Within r2SCAN with spin–orbit coupling + Boltzmann transport with a constant mean free path, LuPtAl (Pnma) (DFT-r2SCAN optimised structure, b$_0$ < a$_0$ < c$_0$) (remark: not checked against measurements) is found to have a three-axis average of the transverse orbital MR at a field-mean free path product of 100 T nm of 1.8 %, a three-axis average of the transverse orbital MR at a field-mean free path product of 1000 T nm of 45 %, a longitudinal orbital magnetoresistance Δρ/ρ at Bℓ = 100 T nm, averaged over three axes of 0.40 % and a longitudinal orbital magnetoresistance Δρ/ρ at Bℓ = 1000 T nm, averaged over three axes of 7.4 %.
dhcp La (P6$_3$/mmc) (relaxed using the r2SCAN functional) was studied in r2SCAN + Boltzmann transport with a constant mean free path (remark: not checked against measurements; the structure isn't fully relaxed; the lattice has imaginary phonons at 295 K in one or more functionals), where its three-axis average of the transverse orbital MR at a field-mean free path product of 100 T nm equals 4.2 %, its three-axis average of the transverse orbital MR at a field-mean free path product of 1000 T nm equals 65 %, its longitudinal orbital magnetoresistance Δρ/ρ at Bℓ = 100 T nm, averaged over three axes equals 2.3 % and its longitudinal orbital magnetoresistance Δρ/ρ at Bℓ = 1000 T nm, averaged over three axes equals 32 %.
Within r2SCAN + Boltzmann transport with a constant mean free path, LaNiP (P63/mmc) (r2SCAN structure) (remark: not checked against measurements) is found to have a three-axis average of the transverse orbital MR at a field-mean free path product of 100 T nm of 1.4 %, a three-axis average of the transverse orbital MR at a field-mean free path product of 1000 T nm of 47 %, a longitudinal orbital magnetoresistance Δρ/ρ at Bℓ = 100 T nm, averaged over three axes of 0.21 % and a longitudinal orbital magnetoresistance Δρ/ρ at Bℓ = 1000 T nm, averaged over three axes of 3.0 %.
Within r2SCAN + Boltzmann transport with a constant mean free path, NbRuB (Pmma) (r²SCAN geometry, b < c < a setting) (remark: not checked against measurements) is found to have a three-axis average of the transverse orbital MR at a field-mean free path product of 100 T nm of 1.7 %, a three-axis average of the transverse orbital MR at a field-mean free path product of 1000 T nm of 54 %, a longitudinal orbital magnetoresistance Δρ/ρ at Bℓ = 100 T nm, averaged over three axes of 0.69 % and a longitudinal orbital magnetoresistance Δρ/ρ at Bℓ = 1000 T nm, averaged over three axes of 12 %.
Within HSE06 + Boltzmann transport with a constant mean free path, ZrRhSn (P-62c) (relaxed using the r2SCAN functional) (remark: not checked against measurements) is found to have a three-axis average of the transverse orbital MR at a field-mean free path product of 100 T nm of 1.0 %, a three-axis average of the transverse orbital MR at a field-mean free path product of 1000 T nm of 45 %, a longitudinal orbital magnetoresistance Δρ/ρ at Bℓ = 100 T nm, averaged over three axes of 0.63 % and a longitudinal orbital magnetoresistance Δρ/ρ at Bℓ = 1000 T nm, averaged over three axes of 29 %.
NiSi$_2$P$_3$ (Imm2) (r²SCAN meta-GGA geometry, axes labelled b, c, a from longest to shortest) was studied in LAK + Boltzmann transport with a constant mean free path (remark: not checked against measurements), where its three-axis average of the transverse orbital MR at a field-mean free path product of 100 T nm equals 1.2 %, its three-axis average of the transverse orbital MR at a field-mean free path product of 1000 T nm equals 40 %, its longitudinal orbital magnetoresistance Δρ/ρ at Bℓ = 100 T nm, averaged over three axes equals 0.47 % and its longitudinal orbital magnetoresistance Δρ/ρ at Bℓ = 1000 T nm, averaged over three axes equals 16 %.
ZrBr (R-3m) (relaxed using the r2SCAN functional) was studied in r2SCAN + Boltzmann transport with a constant mean free path (remark: not checked against measurements; without dispersion, so weakly bound layers or chains may lie too far apart; its Fermi surface is small, so slight doping could change this greatly; it has a gap, or nearly one, in some functional, so may be no metal), where its three-axis average of the transverse orbital MR at a field-mean free path product of 100 T nm equals 1.4 %, its three-axis average of the transverse orbital MR at a field-mean free path product of 1000 T nm equals 80 %, its longitudinal orbital magnetoresistance Δρ/ρ at Bℓ = 100 T nm, averaged over three axes equals 0.55 % and its longitudinal orbital magnetoresistance Δρ/ρ at Bℓ = 1000 T nm, averaged over three axes equals 4.9 %.
Within r2SCAN with spin–orbit coupling + Boltzmann transport with a constant mean free path, YNi2B2C (I4/mmm) (r2SCAN structure) (remark: not checked against measurements) is found to have a three-axis average of the transverse orbital MR at a field-mean free path product of 100 T nm of 1.2 %, a three-axis average of the transverse orbital MR at a field-mean free path product of 1000 T nm of 30 %, a longitudinal orbital magnetoresistance Δρ/ρ at Bℓ = 100 T nm, averaged over three axes of 0.53 % and a longitudinal orbital magnetoresistance Δρ/ρ at Bℓ = 1000 T nm, averaged over three axes of 15 %.
Within r2SCAN + Boltzmann transport with a constant mean free path, gamma-TiCu (relaxed using the r2SCAN functional) (remark: not checked against measurements) is found to have a three-axis average of the transverse orbital MR at a field-mean free path product of 100 T nm of 0.52 %, a three-axis average of the transverse orbital MR at a field-mean free path product of 1000 T nm of 21 %, a longitudinal orbital magnetoresistance Δρ/ρ at Bℓ = 100 T nm, averaged over three axes of 0.24 % and a longitudinal orbital magnetoresistance Δρ/ρ at Bℓ = 1000 T nm, averaged over three axes of 7.6 %.
Ca$_5$Ir (Pnma) (DFT-r2SCAN optimised structure, c$_0$ < a$_0$ < b$_0$) was studied in PBEsol + Boltzmann transport with a constant mean free path (remark: not checked against measurements), where its three-axis average of the transverse orbital MR at a field-mean free path product of 100 T nm equals 6.6 %, its three-axis average of the transverse orbital MR at a field-mean free path product of 1000 T nm equals 100 %, its longitudinal orbital magnetoresistance Δρ/ρ at Bℓ = 100 T nm, averaged over three axes equals 4.0 % and its longitudinal orbital magnetoresistance Δρ/ρ at Bℓ = 1000 T nm, averaged over three axes equals 45 %.
Within PBEsol + Boltzmann transport with a constant mean free path, BaAuSn$_3$ (I4mm) (relaxed using the r2SCAN functional) (remark: not checked against measurements) is found to have a three-axis average of the transverse orbital MR at a field-mean free path product of 100 T nm of 1.9 %, a three-axis average of the transverse orbital MR at a field-mean free path product of 1000 T nm of 30 %, a longitudinal orbital magnetoresistance Δρ/ρ at Bℓ = 100 T nm, averaged over three axes of 0.68 % and a longitudinal orbital magnetoresistance Δρ/ρ at Bℓ = 1000 T nm, averaged over three axes of 5.9 %.
YPtP (P-6m2) (relaxed using the r2SCAN functional) was studied in PBEsol + Boltzmann transport with a constant mean free path (remark: not checked against measurements), where its three-axis average of the transverse orbital MR at a field-mean free path product of 100 T nm equals 0.24 %, its three-axis average of the transverse orbital MR at a field-mean free path product of 1000 T nm equals 12 %, its longitudinal orbital magnetoresistance Δρ/ρ at Bℓ = 100 T nm, averaged over three axes equals 0.037 % and its longitudinal orbital magnetoresistance Δρ/ρ at Bℓ = 1000 T nm, averaged over three axes equals 2.2 %.
Au5Sn (R32) (r2SCAN structure) was studied in LAK + Boltzmann transport with a constant mean free path (remark: not checked against measurements), where its three-axis average of the transverse orbital MR at a field-mean free path product of 100 T nm equals 2.1 %, its three-axis average of the transverse orbital MR at a field-mean free path product of 1000 T nm equals 51 %, its longitudinal orbital magnetoresistance Δρ/ρ at Bℓ = 100 T nm, averaged over three axes equals 1.1 % and its longitudinal orbital magnetoresistance Δρ/ρ at Bℓ = 1000 T nm, averaged over three axes equals 30 %.
Within HSE06 + Boltzmann transport with a constant mean free path, Li$_2$CuSn (F-43m) (relaxed using the r2SCAN functional) (remark: not checked against measurements) is found to have a three-axis average of the transverse orbital MR at a field-mean free path product of 100 T nm of 0.56 %, a three-axis average of the transverse orbital MR at a field-mean free path product of 1000 T nm of 20 %, a longitudinal orbital magnetoresistance Δρ/ρ at Bℓ = 100 T nm, averaged over three axes of 0.46 % and a longitudinal orbital magnetoresistance Δρ/ρ at Bℓ = 1000 T nm, averaged over three axes of 16 %.
Within r2SCAN with spin–orbit coupling + Boltzmann transport with a constant mean free path, LaNi$_2$Al$_3$ (Cmcm) (r2SCAN-relaxed structure, c < b < a) (remark: not checked against measurements) is found to have a three-axis average of the transverse orbital MR at a field-mean free path product of 100 T nm of 2.0 %, a three-axis average of the transverse orbital MR at a field-mean free path product of 1000 T nm of 53 %, a longitudinal orbital magnetoresistance Δρ/ρ at Bℓ = 100 T nm, averaged over three axes of 1.0 % and a longitudinal orbital magnetoresistance Δρ/ρ at Bℓ = 1000 T nm, averaged over three axes of 17 %.
LuAuGe (P6$_3$mc) (relaxed using the r2SCAN functional) was studied in LAK + Boltzmann transport with a constant mean free path (remark: not checked against measurements), where its three-axis average of the transverse orbital MR at a field-mean free path product of 100 T nm equals 2.8 %, its three-axis average of the transverse orbital MR at a field-mean free path product of 1000 T nm equals 120 %, its longitudinal orbital magnetoresistance Δρ/ρ at Bℓ = 100 T nm, averaged over three axes equals 0.59 % and its longitudinal orbital magnetoresistance Δρ/ρ at Bℓ = 1000 T nm, averaged over three axes equals 13 %.